DFT results

| formula | symmetry | method | remark | formation energy [eV per atom] | experiment |
|---|---|---|---|---|---|
| PbTiO3 | P21/m | DFT-PBEsol | doubtful: it includes the strain energy of another functional's geometry | -2.3 | PbTiO3 (distorted CaTiO3 type, P4mm): formation enthalpy = -286.5 kcal/mol, or -2.485 eV/atom (298 K) |